DFT results

Formula & System & Functional & Remark & Ec,int from the path's maximum slope, forward direction [MV/cm] & Intrinsic coercive field from max. dE/dP along the path, backward switching [MV/cm] \\
\hline
polar orthorhombic (Pca21) Hf0.5Zr0.5O2 & ε = +1% (biaxial), (011) film, Hf16Zr16O64 SQS supercell, uniform P reversal, spacer and polar layers trading places & LDA & the same calculation in r2SCAN+rVV10 missed its lab check; real films switch at far lower fields & 14.4 & 14.4 \\
wurtzite-type GaN with lutetium substituted on 33.3% of the cation sites & ε = +2% (biaxial), (0001) film, Ga32Lu16N48 SQS supercell, collective wurtzite-to-wurtzite inversion via the layered-hexagonal geometry & PBEsol & the same calculation in r2SCAN+rVV10 missed its lab check; real films switch at far lower fields & 20.4 & 20.5 \\
La/H co-substituted polar orthorhombic HfO2, La at 6.25% of the cation sublattice and H at 3.12% of the anion sublattice & no applied stress, one quasirandom Hf30La2O62H2 supercell, single-domain homogeneous reversal by way of the T phase (P4_2/nmc) & r2SCAN & the same calculation in r2SCAN+rVV10 missed its lab check; the tetragonal structure is distorted; real films switch at far lower fields & 17.7 & 10.6 \\
ZrO2 (polar orthorhombic Pca2₁) doped with Zn on 3.12% of the cation sublattice and charge-balanced by vacancies on 1.56% of O sites & (111) layer under equibiaxial strain of 0%, one Zr31ZnO63 special quasi-random cell, domain-wall-free switching through Pbcm with oxygen displaced across the cation layers & LDA & the same calculation in r2SCAN+rVV10 missed its lab check; real films switch at far lower fields & 14.9 & 14.1 \\
wurtzite-type GaN with gadolinium substituted on 33.3% of the cation sites & ε = +3% (biaxial), (0001) film, Ga32Gd16N48 SQS supercell, collective wurtzite-to-wurtzite inversion via the layered-hexagonal geometry & r²SCAN+rVV10 & this method missed its lab check; real films switch at far lower fields & 23.4 & 23.7 \\
polar orthorhombic ZrO2 (space group Pca2_1) with 6.25% of the cations replaced by La and 6.25% by Nb & (001) layer under equibiaxial strain of -2%, one Zr28La2Nb2O64 special quasi-random cell, domain-wall-free switching through Pbcm with oxygen displaced across the cation layers & LDA & the same calculation in r2SCAN+rVV10 missed its lab check; real films switch at far lower fields & 14.8 & 13.7 \\
AlN (wurtzite), Ca content 8.33% and Ti content 8.33% of cation sites & ε = -1% (biaxial), (0001) film, Al40Ca4Ti4N48 SQS supercell, collective wurtzite-to-wurtzite inversion via the layered-hexagonal geometry & r2SCAN & the same calculation in r2SCAN+rVV10 missed its lab check; real films switch at far lower fields & 36.8 & 35.9 \\
polar orthorhombic HfO2 (space group Pca2_1) with 3.12% of the cations replaced by Sr and 6.25% by Nb & zero stress, single Hf29Nb2SrO64 SQS cell, homogeneous polarization switching with polar and spacer layers interchanged & LDA & the same calculation in r2SCAN+rVV10 missed its lab check; another path to the same state is lower; real films switch at far lower fields & 18.0 & 17.1 \\
ferroelectric orthorhombic (Pca2_1) ZrO2 with 3.12% uncompensated oxygen vacancies (per O site) & (111) film, -2% biaxial, Zr32O62 cell, uniform reversal (polar and spacer layers interchange) & r2SCAN & the same calculation in r2SCAN+rVV10 missed its lab check; real films switch at far lower fields & 8.6 & 5.7 \\
AlN (wurtzite), Mg content 8.33% and Hf content 8.33% of cation sites & ε = +1% (biaxial), (0001) film, Al40Mg4Hf4N48 SQS supercell, collective wurtzite-to-wurtzite inversion via the layered-hexagonal geometry & r2SCAN & the same calculation in r2SCAN+rVV10 missed its lab check; real films switch at far lower fields & 25.6 & 25.0 \\
ZrO2 (polar orthorhombic Pca2₁) doped with Sr on 6.25% of the cation sublattice and charge-balanced by vacancies on 3.12% of O sites & (001) layer under equibiaxial strain of 0%, one Zr30Sr2O62 special quasi-random cell, domain-wall-free switching through Pbcm with oxygen displaced across the cation layers & r²SCAN+rVV10 & this method missed its lab check; real films switch at far lower fields & 15.2 & 15.3 \\
polar orthorhombic (Pca21) Hf0.5Zr0.5O2 with N on 3.12% of the anion sites and compensating vacancies on 1.56% of the O sites & (001) film at -2% biaxial strain, one quasi-random Hf16Zr16O61N2 cell, uniform polarization reversal with oxygen crossing the cation planes, through Pbcm & PBEsol & the same calculation in r2SCAN+rVV10 missed its lab check; real films switch at far lower fields & 19.9 & 19.2 \\
HfO2 (polar orthorhombic Pca2₁) doped with Lu on 6.25% of the cation sublattice and charge-balanced by vacancies on 1.56% of O sites & (111) layer under equibiaxial strain of +2%, one Hf30Lu2O63 special quasi-random cell, domain-wall-free switching through Pbcm with oxygen displaced across the cation layers & PBEsol & the same calculation in r2SCAN+rVV10 missed its lab check; real films switch at far lower fields & 20.4 & 19.3 \\
ZrO2 (polar orthorhombic Pca2₁) doped with Tm on 6.25% of the cation sublattice and charge-balanced by vacancies on 1.56% of O sites & σ = 0, Zr30Tm2O63 SQS (one configuration), homogeneous P reversal through Pbcm, O anions traversing the metal planes & LDA & the same calculation in r2SCAN+rVV10 missed its lab check; real films switch at far lower fields & 16.2 & 14.8 \\
polar orthorhombic (space group No. 29) HfO2 co-substituted with Y (12.5% of cation sites) and Ti (6.25% of cation sites) plus compensating O-site vacancies (3.12% of O sites) & σ = 0, Hf26Y4Ti2O62 SQS (one configuration), homogeneous P reversal through Pbcm, O anions traversing the metal planes & LDA & the same calculation in r2SCAN+rVV10 missed its lab check; the polar phase is strongly distorted; real films switch at far lower fields & 17.6 & 27.2 \\
GaN (wurtzite), Li content 12.5% and Hf content 25% of cation sites & zero stress, one Ga30Hf12Li6N48 SQS supercell, coherent switching path through the planar layered-hexagonal structure & r²SCAN+rVV10 & this method missed its lab check; real films switch at far lower fields & 13.5 & 14.6 \\
GaN (wurtzite), Mg content 16.7% and Ti content 16.7% of cation sites & ε = +2% (biaxial), (0001) film, Ga32Mg8Ti8N48 SQS supercell, collective wurtzite-to-wurtzite inversion via the layered-hexagonal geometry & r2SCAN & the same calculation in r2SCAN+rVV10 missed its lab check; real films switch at far lower fields & 21.6 & 21.8 \\
Al0.75Sc0.25N (wurtzite), Mg content 8.33% and Hf content 8.33% of cation sites & zero stress, one Al28Sc12Hf4Mg4N48 SQS supercell, coherent switching path through the planar layered-hexagonal structure & LDA & the same calculation in r2SCAN+rVV10 missed its lab check; real films switch at far lower fields & 5.0 & 3.8 \\
AlN (wurtzite), Zn content 25% and Ge content 25% of cation sites & zero stress, one Al24Zn12Ge12N48 SQS supercell, coherent switching path through the planar layered-hexagonal structure & LDA & the same calculation in r2SCAN+rVV10 missed its lab check; real films switch at far lower fields & 39.2 & 36.9 \\
polar orthorhombic (Pca21) Hf0.5Zr0.5O2 with La on 12.5% of the cation sites and compensating vacancies on 3.12% of the O sites & (111) film at +2% biaxial strain, one quasi-random Hf14Zr14La4O62 cell, uniform polarization reversal with oxygen crossing the cation planes, through Pbcm & r²SCAN+rVV10 & this method missed its lab check; the polar phase is strongly distorted; includes an atom's hop to another site; real films switch at far lower fields & 15.7 & 28.6 \\
GaN (wurtzite), Be content 8.33% and Ti content 8.33% of cation sites & zero stress, one Ga40Be4Ti4N48 SQS supercell, coherent switching path through the planar layered-hexagonal structure & PBEsol & the same calculation in r2SCAN+rVV10 missed its lab check; real films switch at far lower fields & 29.6 & 28.4 \\
polar orthorhombic (Pca21) HfO2 with Mg on 3.12% of the cation sites and W on 3.12% of the cation sites & stress-free, one quasi-random Hf30MgWO64 cell, uniform polarization reversal with oxygen crossing the cation planes, through Pbcm & LDA & the same calculation in r2SCAN+rVV10 missed its lab check; real films switch at far lower fields & 19.4 & 20.4 \\
wurtzite AlN:Zr with 6.25% cation-site substitution and 2.08% of cation sites vacant for charge compensation & ε = 0% (biaxial), (0001) film, Al44Zr3N48 SQS supercell, collective wurtzite-to-wurtzite inversion via the layered-hexagonal geometry & r²SCAN+rVV10 & this method missed its lab check; real films switch at far lower fields & 31.0 & 31.1 \\
Hf0.75Zr0.25O2 (polar orthorhombic Pca2₁) doped with La on 6.25% of the cation sublattice and charge-balanced by vacancies on 1.56% of O sites & no applied stress, one quasirandom Hf23Zr7La2O63 supercell, single-domain homogeneous reversal by way of the T phase (P4_2/nmc) & LDA & the same calculation in r2SCAN+rVV10 missed its lab check; the tetragonal structure is distorted; real films switch at far lower fields & 18.7 & 10.0 \\